Calculated properties

At the r²SCAN level, Sc4As2PS [P2/m] shows an energy below which phonons contribute half of the electrical resistivity at 77 K of 23 meV. At the HSE06 + spin-orbit coupling level, electrons in the conduction band of monoclinic GeO5Sc2 [C2/c] shows a thermopower at 900 K for a doping level of 1e+18 cm⁻³ of -604 μV K⁻¹, a thermopower at 900 K for a doping level of 1e+19 cm⁻³ of -407 μV K⁻¹, a thermopower at 900 K for a doping level of 1e+20 cm⁻³ of -219 μV K⁻¹ and a thermopower at 900 K for a doping level of 1e+21 cm⁻³ of -81 μV K⁻¹. According to r²SCAN, cubic Al3As4In [P-43m] has an average linear CTE at 1000 K of 5.8 ×10⁻⁶ K⁻¹ and an average linear CTE at 1300 K of 5.9 ×10⁻⁶ K⁻¹. According to HSE06 + spin-orbit coupling, hole transport in monoclinic N3ScW [P21/m] has a thermopower at 600 K for a doping level of 1e+18 cm⁻³ of 764 μV K⁻¹, a thermopower at 600 K for a doping level of 1e+19 cm⁻³ of 566 μV K⁻¹, a thermopower at 600 K for a doping level of 1e+20 cm⁻³ of 368 μV K⁻¹ and a thermopower at 600 K for a doping level of 1e+21 cm⁻³ of 178 μV K⁻¹.